Calculated properties

Sn4PbGeTe6 (C2/m) was studied in PBE (remark: doubtful: it includes the strain energy of another functional's geometry), where its mixing energy relative to Sn2GeTe3 and Sn2PbTe3 in the P-3m1 structure equals 6.313 meV atom⁻¹.